First-principles data

vdW-DF-cx run on GaLaO4Sr (space group I4mm, #107), under biaxial strain of +1.5% in the (110) plane, other dimensions fixed finished: elastic strain energy = 6.515 meV/atom, average in-plane stress (tensile positive) = 4.976 GPa
MACE-MPA-0+D3(BJ) (machine-learned potential) run on Al2O3 (space group R-3), +1% uniaxial strain along [0001] finished: elastic strain energy = 0.834 meV/atom, uniaxial stress σ (positive in tension) = 2.969 GPa